First-principles data

- FeCo2NiB4 in No. 6, -3% biaxial strain in the (100) plane: MACE-MPA-0 (machine-learned potential) volume 7.5 Å³ per atom
- Al3P2As in No. 156, +0.75% uniaxial strain along [0001]: DFT (PBEsol) volume 21.3 Å³ per atom
- WVO4 in No. 65: DFT (PBE) volume 10.6 Å³ per atom
- CdZnSeTe in No. 156, -4.5% uniaxial strain along [1-100]: Stillinger-Weber (force field) volume 27.6 Å³ per atom
- Ga3AlO6 in Cm, +1.6% biaxial strain in the (001) plane: GFN1-xTB (tight binding) volume 11.4 Å³ per atom
- Ta3WS8 in Imm2, +2.4% biaxial strain in the (010) plane: DFT-LDA volume 17.9 Å³ per atom
- LaYCu2Sb4 in No. 99: DFT (PBEsol) volume 23.0 Å³ per atom
- Fe5NiO8 in No. 166, +1.5% biaxial strain in the (10-10) plane: DFT (PBE) (remark: not the ground state; doubtful: the run may have ended in a false, metastable or unconverged electronic or spin state) volume 10.0 Å³ per atom